Computed values

β-Ga2O3 (C2/m), interstitial H next to interstitial O, net spin 1 μB at charge 0 and 0 μB at charge -1, in a metastable form at charge 0 / DD-r2SCAN (remark: one charge is never the lowest (negative U); such values missed their lab check) / reorganisation energy λ for q = 0, starting at the q = -1 equilibrium geometry 1.67 eV / Huang–Rhys S of the final charge state 0 after a vertical transition at the geometry of charge state -1 59 / effective phonon energy at charge 0, 0/-1 configuration coordinate 25 meV / reorganisation energy λ for q = -1, starting at the q = 0 equilibrium geometry 2.54 eV / Huang–Rhys S of the final charge state -1 after a vertical transition at the geometry of charge state 0 64 / effective phonon energy at charge -1, 0/-1 configuration coordinate 37 meV
zinc-blende cadmium(II) telluride (F-43m), substitutional rhenium on the cadmium site, net spin 1 μB at charge +2 and 0 μB at charge +1 / DFT-r2SCAN (remark: such values missed their lab check) / reorganisation energy λ for q = +2, starting at the q = +1 equilibrium geometry 0.14 eV / Huang–Rhys S of the final charge state +2 after a vertical transition at the geometry of charge state +1 11 / effective phonon energy at charge +2, +2/+1 configuration coordinate 10 meV / reorganisation energy λ for q = +1, starting at the q = +2 equilibrium geometry 0.15 eV / Huang–Rhys S of the final charge state +1 after a vertical transition at the geometry of charge state +2 11 / effective phonon energy at charge +1, +2/+1 configuration coordinate 12 meV
monoclinic hafnium(IV) oxide, substitutional titanium on the hafnium site paired with lithium at an interstitial site, net spin 1 μB at charge 0 and 2 μB at charge -1 / HISS (remark: such values missed their lab check) / reorganisation energy λ for q = 0, starting at the q = -1 equilibrium geometry 1.05 eV / Huang–Rhys S of the final charge state 0 after a vertical transition at the geometry of charge state -1 18 / effective phonon energy at charge 0, 0/-1 configuration coordinate 52 meV / reorganisation energy λ for q = -1, starting at the q = 0 equilibrium geometry 1.03 eV / Huang–Rhys S of the final charge state -1 after a vertical transition at the geometry of charge state 0 19 / effective phonon energy at charge -1, 0/-1 configuration coordinate 49 meV
quartz (silicon(IV) oxide) (P3_221), substitutional magnesium on the silicon site paired with an oxygen-site vacancy, net spin 0 μB at charge 0 and 1 μB at charge -1, in a metastable form at charge -1 / DFT-HSE06 (remark: from an extrapolated curve; such values missed their lab check) / reorganisation energy λ for q = -1, starting at the q = 0 equilibrium geometry 3.54 eV
zinc-blende boron monophosphide, substitutional niobium on the boron site / DFT-HSE06 (remark: a charge may not be stable; unreliable, as a larger cell changes the relaxation energy greatly) / relaxation energy for electron capture in charge state +1 0.42 eV / average phonon energy ⟨ħω⟩ for electron trapping at a defect of charge +1 26 meV
β-trisilicon tetranitride (P6_3/m), substitutional oxygen on the nitrogen site paired with hydrogen at an interstitial site, on the N site with 3 Si neighbours at a mean 1.73 Å, net spin 0 μB at charge +2 and 1 μB at charge +1 / DFT-r2SCAN (remark: one charge is never the lowest (negative U); the pair isn't bound at some charges; from an extrapolated curve; such values missed their lab check) / reorganisation energy λ for q = +1, starting at the q = +2 equilibrium geometry 1.88 eV / Huang–Rhys S of the final charge state +1 after a vertical transition at the geometry of charge state +2 43
zinc-blende boron nitride, substitutional carbon on the nitrogen site, net spin 0 μB at charge +1 and 1 μB at charge 0 / HISS (remark: such values missed their lab check) / reorganisation energy λ for q = +1, starting at the q = 0 equilibrium geometry 0.92 eV / Huang–Rhys S of the final charge state +1 after a vertical transition at the geometry of charge state 0 10 / effective phonon energy at charge +1, +1/0 configuration coordinate 85 meV / reorganisation energy λ for q = 0, starting at the q = +1 equilibrium geometry 1.24 eV / Huang–Rhys S of the final charge state 0 after a vertical transition at the geometry of charge state +1 12 / effective phonon energy at charge 0, +1/0 configuration coordinate 100 meV
2H-tungsten(IV) selenide (P6_3/mmc), tungsten-site vacancy, net spin 2 μB at charge -2 and 1 μB at charge -3 / DFT-r2SCAN (remark: the spin is unsure; one charge would lose its carrier to a band; an unsure charge correction; such values missed their lab check) / reorganisation energy λ for q = -2, starting at the q = -3 equilibrium geometry 0.07 eV / Huang–Rhys S of the final charge state -2 after a vertical transition at the geometry of charge state -3 5.8 / effective phonon energy at charge -2, -2/-3 configuration coordinate 11 meV / reorganisation energy λ for q = -3, starting at the q = -2 equilibrium geometry 0.06 eV / Huang–Rhys S of the final charge state -3 after a vertical transition at the geometry of charge state -2 5.0 / effective phonon energy at charge -3, -2/-3 configuration coordinate 11 meV
elemental silicon-I, substitutional nickel / DFT-HSE06 (remark: unreliable, as a larger cell changes the relaxation energy greatly; this method missed its lab check on levels) / lattice reorganization energy λ (h⁺ capture, initial q = -1) 0.19 eV
zinc-blende gallium monoarsenide, substitutional oxygen on the arsenic site paired with a gallium-site vacancy, net spin 1 μB at charge -1 and 0 μB at charge -2 / DFT-HSE06 (remark: such values missed their lab check) / reorganisation energy λ for q = -1, starting at the q = -2 equilibrium geometry 0.14 eV / Huang–Rhys S of the final charge state -1 after a vertical transition at the geometry of charge state -2 12 / effective phonon energy at charge -1, -1/-2 configuration coordinate 11 meV / reorganisation energy λ for q = -2, starting at the q = -1 equilibrium geometry 0.23 eV / Huang–Rhys S of the final charge state -2 after a vertical transition at the geometry of charge state -1 17 / effective phonon energy at charge -2, -1/-2 configuration coordinate 13 meV
wurtzite aluminium nitride (P6_3mc), substitutional magnesium on the aluminum site, net spin 1 μB at charge 0 and 0 μB at charge -1 / DFT-HSE06 (remark: from an extrapolated curve; such values missed their lab check) / reorganisation energy λ for q = 0, starting at the q = -1 equilibrium geometry 0.60 eV / Huang–Rhys S of the final charge state 0 after a vertical transition at the geometry of charge state -1 9.4
hexagonal lanthanum sesquioxide, substitutional bismuth on the lanthanum site, net spin 0 μB at charge +2 and 1 μB at charge +1 / DFT-r2SCAN (remark: one charge is never the lowest (negative U); from an extrapolated curve; such values missed their lab check) / reorganisation energy λ for q = +2, starting at the q = +1 equilibrium geometry 1.42 eV